Calculated properties

| Formula | Space group | System | Method | Result |
|---|---|---|---|---|
| Ge2SiC | Pmm2 | at 5 GPa | GGA-PBEsol | a 3.494 Å; lattice parameter b 3.534 Å; lattice parameter c 15.41 Å; ρ 4.851 g/cm^3; mean nearest-neighbour (NN) spacing 2.125 Å; minimum first-shell distance around Si 2.274 Å |
| GeSiCSn | Cm | -0.75% (001) biaxial strain | r2SCAN meta-GGA | a 13.39 Å; lattice parameter b 3.100 Å; lattice parameter c 7.179 Å; ρ 5.298 g/cm^3; mean nearest-neighbour (NN) spacing 2.087 Å; minimum first-shell distance around C 1.806 Å |
| In4NPSb2 | R3m | at 1 GPa | r2SCAN meta-GGA | a 4.206 Å; lattice parameter c 42.27 Å; ρ 5.752 g/cm^3; mean nearest-neighbour (NN) spacing 2.497 Å; average distance from the In site to its first coordination shell 2.602 Å |
| Zn2SnSe2Te | P3m1 | at 1.5 GPa | GGA-PBE | a 4.058 Å; lattice parameter c 11.12 Å; ρ 5.602 g/cm^3; mean nearest-neighbour (NN) spacing 2.597 Å; mean bond length between the Zn site and its 6 nearest neighbours 2.997 Å |
| Tl$_{2}$VI$_{6}$O$_{18}$ | P$\bar{1}$ | - | PBE+U | a 7.719 Å; lattice parameter b 7.821 Å; lattice parameter c 7.822 Å |
| TaPt2Se6 | C2/m | - | r²SCAN+D3(BJ) | a 18.84 Å; lattice parameter b 3.671 Å; lattice parameter c 5.764 Å; ρ 8.706 g/cm^3; mean nearest-neighbour (NN) spacing 2.525 Å; lattice parameter β (conventional cell) 90.20 deg |
| Ba2Sr2MoRuO8 | Amm2 | -1% biaxial strain in the (001) plane | GGA-PBE | a 5.538 Å; lattice parameter b 5.542 Å; lattice parameter c 13.37 Å; ρ 6.270 g/cm^3; mean nearest-neighbour (NN) spacing 2.174 Å; minimum first-shell distance around Mo 1.915 Å |
| Pr$_{2}$S$_{2}$Te | I4/mmm | pressure: 2 GPa | GGA-PBEsol | a 4.355 Å; lattice parameter c 13.44 Å; ρ 6.169 g/cm^3; mean nearest-neighbour (NN) spacing 2.853 Å; mean bond length between the Pr site and its 4 nearest neighbours 2.674 Å |